TiNi4P2(001) (#136) (thickness t = 5.3 Å) was studied in SOGGA (remark: doubtful: it includes the strain energy of another functional's geometry), where its γ_surf equals 2.40 J/m2.

ordered Cd0.8Zn0.2S0.2Te0.8(11-20) (#160) (thickness t = 6.6 Å) was studied in PET-OMAD-S (machine-learned potential), where its γ_surf equals 0.27 J/m2.